We ran DFT-r2SCAN on the neutral point defect V_N in cubic In2Ni6N (Fm-3m) (36-atom supercell, elemental reference states) and found that its ΔE_f is 0.66 eV. When the neutral point defect V_Mg in rhombohedral Ti2MgC (R-3m) (28-atom supercell, elemental reference states) is calculated with DFT-PBEsol, the ΔE_f is 1.57 eV. We ran r²SCAN+D4 on a neutral As vacancy (site 2 of 2) in In4NAs3 (Amm2) (32-atom cell, from the pure elements) and found that its ΔE_f is 1.31 eV. When the neutral point defect V_Pb (site 3 of 3) in orthorhombic ordered PbSe0.6Te0.4 (Immm) (30-atom supercell, elemental reference states) is calculated with DFT-PBEsol, the ΔE_f is 1.92 eV. We ran DFT-r2SCAN on the neutral point defect V_La in tetragonal Al2PtRhLa (P4/nmm) (30-atom supercell, elemental reference states) and found that its ΔE_f is 4.27 eV. When the neutral point defect V_As (site 2 of 4) in trigonal ordered Zr0.75Ti0.25As (P3m1) (32-atom supercell, elemental reference states) is calculated with MACE-MPA-0 (machine-learned potential), the ΔE_f is 3.62 eV. We ran DFT-r2SCAN on the neutral point defect Sb_Ni in rhombohedral AuNi3Sb8 (R-3) (48-atom supercell, elemental reference states) and found that its ΔE_f is 1.66 eV. We ran r²SCAN+D3(BJ)+SOC on the neutral point defect V_Sr in rhombohedral Ga4Rh2IrSr (R-3m) (32-atom supercell, elemental reference states) (remark: doubtful: it includes the strain energy of another functional's geometry) and found that its ΔE_f is 3.44 eV. When the neutral point defect Vac_Si (next to 4 Si, 1 Ti and 3 V) in monoclinic VTiSi4 (C2/m) (36-atom supercell, elemental reference states) is calculated with DFT-r2SCAN, the ΔE_f is 0.03 eV. When the neutral point defect Ti_W in hexagonal WTiZr3Si3 (P-6c2) (32-atom supercell, elemental reference states) is calculated with DFT (LDA) (remark: doubtful: it includes the strain energy of another functional's geometry), the ΔE_f is -1.11 eV. When the neutral point defect V_Rh in trigonal PtRhSr6 (P-31c) (32-atom supercell, elemental reference states) is calculated with optB88-vdW (remark: doubtful: it includes the strain energy of another functional's geometry), the ΔE_f is 1.12 eV. We ran DFT-HSE06 on the neutral point defect Bi_i in triclinic Sn3SbBi3 (P-1) (28-atom supercell, elemental reference states) (remark: doubtful: it includes the strain energy of another functional's geometry) and found that its ΔE_f is 1.74 eV. When a neutral Mo vacancy in TiMoN2 (P63/mmc) (32-atom cell, from the pure elements) is calculated with DFT-r2SCAN, the ΔE_f is 2.39 eV. When the neutral point defect V_Si (site 3 of 3) in tetragonal ZnNi3La2Si4 (P-4m2) (30-atom supercell, elemental reference states) is calculated with DFT-HSE06 (remark: doubtful: it includes the strain energy of another functional's geometry), the ΔE_f is 2.45 eV. When the neutral point defect N_Ga (site 2 of 3) in orthorhombic Al2Ga5InN8 (C222) (32-atom supercell, elemental reference states) is calculated with r²SCAN+SOC (remark: doubtful: it includes the strain energy of another functional's geometry), the ΔE_f is 7.40 eV. We ran SCAN on the neutral point defect S_Sn (next to 6 S) in monoclinic SnZrS3Se (C2/m) (24-atom supercell, elemental reference states) (remark: doubtful: it includes the strain energy of another functional's geometry) and found that its ΔE_f is 2.81 eV.